rev-vdW-DF2 run on Mo(HCl)(NH)Cl3 adsorbed on Mo/N-terminated β-Mo2N(001) finished: shortest bond from adsorbate Mo to surface Mo = 2.83 Å, shortest bond from adsorbate Cl to surface Mo = 2.46 Å, shortest bond from adsorbate N to surface Mo = 2.01 Å, longest Mo-Cl bond length within the adsorbate = 2.73 Å, Cl-H bond length within the adsorbate = 1.30 Å, Mo-N bond length within the adsorbate = 1.88 Å
rev-vdW-DF2 run on MoN adsorbed on Mo(111) finished: shortest bond from adsorbate Mo to surface Mo = 2.49 Å, shortest bond from adsorbate N to surface Mo = 2.00 Å, Mo-N bond length within the adsorbate = 1.91 Å
rev-vdW-DF2 run on surface-bound MoCl4 on silicon-terminated Mo3Si(110) finished: shortest bond from adsorbate Mo to surface Mo = 2.39 Å, shortest bond from adsorbate Mo to surface Si = 2.54 Å, shortest bond from adsorbate Cl to surface Si = 2.36 Å, shortest bond from adsorbate Cl to surface Mo = 2.57 Å, longest Mo-Cl bond length within the adsorbate = 2.52 Å